Computed values

crystal & case & functional & remark & result \\
\hline
the Σ11 (554)/(-1-18)[1-10] asymmetric tilt grain boundary in fcc Al & - & PBEsol & not checked against measurements & interfacial work of separation 1.77 J m-2 \\
the Σ33 (554)[1-10] symmetric tilt grain boundary in bcc Ta & - & RPBE & not checked against measurements & interfacial work of separation 3.70 J m-2 \\
[1-10]-axis Σ11 (113) symmetric tilt CSL boundary in Cu (fcc) & - & r2SCAN & not checked against measurements & interfacial work of separation 3.36 J m-2 \\
Σ49 (9-14)[11-2] symmetric tilt grain boundary in bcc W & - & RPBE & not checked against measurements & interfacial work of separation 4.40 J m-2 \\
fluorite-type NiSi$_{2}$(111)/F (8 nm⁻²)/NiSi$_{2}$(111) junction with both leads Si-terminated & from the lower lead upward, close-packed rows aligned, the leads mutually twinned & PBEsol & the same calculation in r2SCAN missed its lab check; an idealized interface; a lower structure may exist & W$_{sep}$,min 0.38 J m-2 \\
the (33-62) twin boundary in WC-type TaN & - & RPBE & not checked against measurements; the cut leaves faces that lie above the crystal's plain ones & interfacial work of separation 3.77 J m-2 \\
[1-210](30-32) STGB of hcp Re & - & r2SCAN & not checked against measurements & interfacial work of separation 5.68 J m-2 \\
the Σ9 (552)/(-1-12)[1-10] asymmetric tilt grain boundary in CsCl-type IrAl & - & r2SCAN & not checked against measurements & interfacial work of separation 3.16 J m-2 \\
Σ31 (651)[-111] symmetric tilt grain boundary in bcc Mo & - & RPBE & not checked against measurements & interfacial work of separation 3.93 J m-2 \\
the hcp Ru(10-10) / 6.9 C atoms per nm² / hcp Ru(10-10) junction & listed from the bottom up, close-packed rows parallel & PBEsol & the same calculation in r2SCAN missed its lab check; an idealized interface & W$_{sep}$,min 5.51 J m-2 \\
Σ51 (551)[1-10] symmetric tilt grain boundary in rock-salt MgO & - & PBEsol & not checked against measurements; a lower structure may exist & interfacial work of separation 2.12 J m-2 \\
Σ39 (752)[-111] symmetric tilt grain boundary in CsCl-type NiAl & - & PBEsol & not checked against measurements; the cut leaves faces that lie above the crystal's plain ones & interfacial work of separation 3.12 J m-2 \\
Σ57 (227)[1-10] symmetric tilt grain boundary in fcc Rh & - & PBEsol & not checked against measurements; the cut leaves faces that lie above the crystal's plain ones & interfacial work of separation 5.05 J m-2 \\
Σ29 (520)[001] symmetric tilt grain boundary in diamond-cubic Si & - & HSE06 & not checked against measurements & interfacial work of separation 2.71 J m-2 \\
Σ5 (310)[001] symmetric tilt grain boundary in bcc Fe & - & RPBE & not checked against measurements & interfacial work of separation 2.99 J m-2 \\
the (11-23)[1-100] symmetric tilt grain boundary in hcp Zr & - & PBEsol & not checked against measurements; a lower structure may exist; may depend on the cell's size; the boundary is a wide layer & interfacial work of separation 3.21 J m-2 \\
Σ9 (221)[1-10] symmetric tilt grain boundary in rock-salt TaC & - & PBEsol & not checked against measurements & interfacial work of separation 5.48 J m-2 \\
Σ39 (111) twist grain boundary in fcc Ir & - & RPBE & not checked against measurements & interfacial work of separation 3.37 J m-2 \\
the CsCl-type RhAl(110) / 14.3 O atoms per nm² / CsCl-type RhAl(110) junction & listed from the bottom up, close-packed rows parallel & r2SCAN & this method missed its lab check; an idealized interface; the parted faces rebuild & W$_{sep}$,min 1.73 J m-2 \\
Σ3 (112)[1-10] symmetric tilt grain boundary in rock-salt ZrN & - & r2SCAN & not checked against measurements & interfacial work of separation 2.76 J m-2 \\
(114)[1-10] symmetric tilt grain boundary in θ-CuAl2 & - & PBEsol & not checked against measurements & interfacial work of separation 2.45 J m-2 \\
the Σ5 (110)/(7-10)[001] asymmetric tilt grain boundary in bcc Nb & - & RPBE & not checked against measurements; the work of separation may be too high; may not be converged; may depend on the cell's size & interfacial work of separation 2.90 J m-2 \\
(11-22) twin–matrix interface in WC-type WC & - & r2SCAN & not checked against measurements & interfacial work of separation 4.94 J m-2 \\
WSi$_{2}$ (C11b), (413) twin boundary & - & PBEsol & not checked against measurements & interfacial work of separation 3.59 J m-2 \\
Σ = 3 [1-10] (771)//(113) asymmetrical tilt boundary in NaCl-type TiN & - & PBEsol & not checked against measurements; the cut leaves faces that lie above the crystal's plain ones & interfacial work of separation 4.57 J m-2 \\
L12-Al$_{3}$Sc(111)/Si (8.1 nm⁻²)/L12-Al$_{3}$Sc(111) stack & from the lower lead upward, close-packed rows aligned, the leads mutually twinned & PBEsol & the same calculation in r2SCAN missed its lab check; an idealized interface; the parted faces rebuild & W$_{sep}$,min 2.59 J m-2 \\
Σ13 (320) twin boundary in B20 CoSi & - & PBEsol & not checked against measurements; the cut leaves faces that lie above the crystal's plain ones & interfacial work of separation 4.11 J m-2 \\
interface between two C11b MoSi$_{2}$(110) slabs with an interlayer of 7.1 F atoms per nm² & stack given from the bottom upwards, close-packed rows aligned & r2SCAN & this method missed its lab check; an idealized interface; the parted faces rebuild; a lower structure may exist & W$_{sep}$,min 2.18 J m-2 \\
Σ43 (335)[1-10] symmetric tilt grain boundary in fcc Ag & - & r2SCAN & not checked against measurements; a lower structure may exist; may depend on the cell's size & interfacial work of separation 1.66 J m-2 \\
the Mo-terminated A15 Mo3Si(001) / 2.8 O atoms per nm² / Mo2Si-terminated A15 Mo3Si(001) junction & listed from the bottom up, close-packed rows parallel & RPBE & the same calculation in r2SCAN missed its lab check; an idealized interface & W$_{sep}$,min 3.09 J m-2 \\
Σ83 (119)[1-10] symmetric tilt grain boundary in diamond-cubic C & - & r2SCAN & not checked against measurements; a lower structure may exist; may not be converged & interfacial work of separation 7.04 J m-2 \\
the Σ5 (210)[001] symmetric tilt grain boundary in rock-salt HfN & - & PBEsol & not checked against measurements & interfacial work of separation 2.94 J m-2 \\